Calculations on a surface Co atom (bonded to 9 Co, and to O of the adsorbate; 0.1 Å above the adsorbate-free surface's top heavy atom) beside reacted WOCl4 (split into Cl3OW (on Co) and Cl (on Co)) on bare Co(0001) (coverage 1.19 per nm²) with r2SCAN on r2SCAN+rVV10 geometries (remark: other products may be lower) yield a Q_Bader of Co (ground state) of 0.16 e, a QTAIM charge of Co in the presence of the core hole, including the hole's charge of 0.04 e, a ground-state spin moment localized on Co of 1.83 Bohr magnetons and a Co atomic spin moment (core-hole state) of 0.51 Bohr magnetons.

With r2SCAN on r2SCAN+rVV10 geometries, we obtain for a surface Co atom (bonded to 6 Si, and to Cl of the adsorbate; 0.6 Å below the adsorbate-free surface's top heavy atom) beside reacted PCl3 (split into P (on Co and Si), 2 × Cl (on Si) and Cl (on Co and Si)) on bare CoSi2(111), ending in a Si-Co-Si trilayer (coverage 0.91 per nm²) (remark: other products may be lower) a Q_Bader of Co (ground state) of -0.70 e and a QTAIM charge of Co in the presence of the core hole, including the hole's charge of -0.47 e.